First-principles data

[r2SCAN+D3(BJ)] Hg2Li2Fr2Te3Se (space group C2) (remark: doubtful: it includes the strain energy of another functional's geometry): enthalpy of mixing ΔH_mix from the I-4m2 end members FrLiHgSe2 and FrLiHgTe2 = 6.532 meV per atom
[r2SCAN+D3(BJ)] HgLiFrTeSe (space group C222_1) (remark: doubtful: it includes the strain energy of another functional's geometry): enthalpy of mixing ΔH_mix from the I-4m2 end members FrLiHgSe2 and FrLiHgTe2 = 9.641 meV per atom